Task: estimate the DFT-r2SCAN result for intermetallic BaSn5 (P6/mmm, hexagonal).
Answer: ε_2^inter(0.5 eV) 66, ε_2^inter(0.75 eV) 52, ε_2^inter(1 eV) 57, ε_2^inter(1.25 eV) 37, ε_2^inter(1.5 eV) 21 and ε_2^inter(2 eV) 16

Q: What does DFT-r2SCAN give for intermetallic Ti2RhAl (I4/mmm, tetragonal)?
A: The reflectance at a wavelength of 450 nm is 51 %, the reflectance at a wavelength of 550 nm is 50 %, the reflectance at a wavelength of 633 nm is 52 % and the reflectance at a wavelength of 650 nm is 53 %.

Task: estimate the DFT-r2SCAN result for HfCrZn4 (F-43m).
Answer: DOS at E_F 0.64 per eV per atom

Q: What does r2SCAN+rVV10 give for Ba4KAs3O (I4/mcm, tetragonal)?
A: The arsenic 4p occupation number per atom is 4.5, the occupied As 4p band center relative to the valence band maximum is -1.19 eV, the oxygen 2p occupation number per atom is 5.3 and the occupied O 2p band center relative to the valence band maximum is -2.66 eV.

Task: estimate the r2SCAN+rVV10 result for the zinc antimonide ZnSb (Imm2, orthorhombic).
Answer: average interband dielectric loss factor ε″ over the 800–2500 nm band 8.4

Task: estimate the r2SCAN+rVV10 result for CsAu2AsSe4 (I222).
Answer: heat of formation -0.37 eV per atom

Q: What does DFT-r2SCAN give for orthorhombic La(CO3)(OH) (P212121, orthorhombic)?
A: The energy separation between the two highest valence bands is 0.00 eV.

Task: estimate the DFT-r2SCAN result for the tantalum chromium silicide Ta3Cr8Si8 (Pnma, orthorhombic).
Answer: Bader volume averaged over Ta sites 13.9 Å3, Bader volume averaged over Cr sites 10.8 Å3 and Bader volume averaged over Si sites 15.3 Å3